Simulation summary

Q: What does r2SCAN give for La2SbO (P4/nmm, tetragonal)?
A: The density is 6.64 g/cm³, the energy above competing phases is 18 meV/atom, the cohesive energy is 5.65 eV/atom and the states at Fermi level is 0.53 per eV per atom.

Task: estimate the r2SCAN result for LuHg5 (Cmmm, orthorhombic).
Answer: density 14.06 g/cm³, energy above competing phases 19 meV/atom, cohesive energy 1.30 eV/atom and states at Fermi level 0.38 per eV per atom

Q: What does r2SCAN+rVV10 give for InAl2N3 (Cmc21, orthorhombic)?
A: The density is 4.94 g/cm³, the energy above competing phases is 5 meV/atom and the cohesive energy is 5.25 eV/atom.

Task: estimate the r2SCAN+rVV10 result for Li2HgSnTe4 (I-42m).
Answer: density 5.41 g/cm³, energy above competing phases 6 meV/atom and cohesive energy 2.71 eV/atom

Task: estimate the r2SCAN result for CaAg10Al2 (C2/m, monoclinic).
Answer: density 8.18 g/cm³, energy above competing phases -2 meV/atom, cohesive energy 3.05 eV/atom and states at Fermi level 0.32 per eV per atom

Q: What does r2SCAN+rVV10 give for MnPtAsO6 (P-31c, trigonal)?
A: The density is 7.70 g/cm³, the energy above competing phases is 51 meV/atom and the cohesive energy is 4.62 eV/atom.

Task: estimate the r2SCAN result for Hf15SnO32 (P1).
Answer: density 9.91 g/cm³, energy above competing phases 11 meV/atom and cohesive energy 7.62 eV/atom

Q: What does r2SCAN give for ScPd2Sn2 (Pmmn, orthorhombic)?
A: The density is 8.11 g/cm³, the energy above competing phases is 12 meV/atom, the cohesive energy is 4.47 eV/atom and the states at Fermi level is 0.33 per eV per atom.